According to r²SCAN+rVV10, CuAlTe2 in #33 has a G-modulus of 27 GPa and a Young's modulus of elasticity of 69 GPa.
At the r²SCAN level, NaInGe2N4 in #7 shows a G-modulus of 73 GPa and a Young's modulus of elasticity of 187 GPa.
According to r²SCAN, CsAlSnO4 in P21 has a G-modulus of 18 GPa and a Young's modulus of elasticity of 47 GPa.
At the r²SCAN+rVV10 level, Na4(BH4)3Br in #111 shows a G-modulus of 14 GPa and a Young's modulus of elasticity of 36 GPa.
According to r²SCAN+rVV10, Ca3SbO in Pm-3m has a G-modulus of 38 GPa and a Young's modulus of elasticity of 95 GPa.
At the r²SCAN level, LiSc3Rh8Ga4 in Pm-3m shows a G-modulus of 85 GPa and a Young's modulus of elasticity of 220 GPa.
At the r²SCAN level, Cs8LaIr7O24 in R-3m shows a G-modulus of 22 GPa and a Young's modulus of elasticity of 59 GPa.
According to r²SCAN, Hf2Zn2GeSi in #107 has a G-modulus of 63 GPa and a Young's modulus of elasticity of 163 GPa.
According to r²SCAN, HfWNi6 in #194 has a G-modulus of 86.3 GPa and a Young's modulus of elasticity of 230 GPa.
According to r²SCAN, Mg2HfTi2CN4 in #71 has a G-modulus of 163 GPa and a Young's modulus of elasticity of 390 GPa.
At the r²SCAN+rVV10 level, SrTh5Sb3 in #139 shows a G-modulus of 33 GPa and a Young's modulus of elasticity of 86 GPa.
According to r²SCAN, CsZr14Ga4Si8Sb2 in Immm has a G-modulus of 63 GPa and a Young's modulus of elasticity of 156 GPa.
According to r²SCAN+rVV10, Cs3RbLi3Te3 in P4/nmm has a G-modulus of 7 GPa and a Young's modulus of elasticity of 18 GPa.
According to r²SCAN+rVV10, Sc3Hg2N2 in #166 has a G-modulus of 61 GPa and a Young's modulus of elasticity of 158 GPa.
According to r²SCAN, CsNdIr4Si4 in #99 has a G-modulus of 33 GPa and a Young's modulus of elasticity of 83 GPa.
According to r²SCAN, Ca2PtSi in #63 has a G-modulus of 30 GPa and a Young's modulus of elasticity of 79 GPa.
At the r²SCAN level, NaHf4Sn2B6 in #164 shows a G-modulus of 92 GPa and a Young's modulus of elasticity of 226 GPa.
At the r²SCAN level, KLi3Nb4O8 in #164 shows a G-modulus of 106 GPa and a Young's modulus of elasticity of 261 GPa.
According to r²SCAN, CsC8 in #65 has a G-modulus of 68 GPa and a Young's modulus of elasticity of 167 GPa.
According to r²SCAN, Rb3BaIO6 in #167 has a G-modulus of 14 GPa and a Young's modulus of elasticity of 37 GPa.
At the r²SCAN level, Pt2NiGa in #123 shows a G-modulus of 93 GPa and a Young's modulus of elasticity of 244 GPa.
At the PBEsol level, Pd3Pb in #221 shows a G-modulus of 55 GPa and a Young's modulus of elasticity of 147 GPa.
At the r²SCAN level, Er2ZnSe4 in #166 shows a G-modulus of 28 GPa and a Young's modulus of elasticity of 72 GPa.
According to r²SCAN, RbCuZrS3 in Cmcm has a G-modulus of 29 GPa and a Young's modulus of elasticity of 71 GPa.
According to r²SCAN+rVV10, In2TiTe4 in #82 has a G-modulus of 12 GPa and a Young's modulus of elasticity of 32 GPa.
According to r²SCAN, Rb3Ba5TiNb2VO15(O2) in #1 has a G-modulus of 26 GPa and a Young's modulus of elasticity of 67 GPa.
According to r²SCAN, CrB in #63 has a G-modulus of 239 GPa and a Young's modulus of elasticity of 560 GPa.
According to r²SCAN, CsTi3O6 in #63 has a G-modulus of 30 GPa and a Young's modulus of elasticity of 79 GPa.
At the r²SCAN level, Sc9Hf4Al7C16 in #160 shows a G-modulus of 123 GPa and a Young's modulus of elasticity of 299 GPa.
According to r²SCAN, Sr7Si21N32 in #8 has a G-modulus of 103 GPa and a Young's modulus of elasticity of 256 GPa.
At the PBEsol level, PdPt3Bi4 in #164 shows a G-modulus of 31 GPa and a Young's modulus of elasticity of 86 GPa.
At the r²SCAN level, Th7Sb6F10 in #174 shows a G-modulus of 44 GPa and a Young's modulus of elasticity of 108 GPa.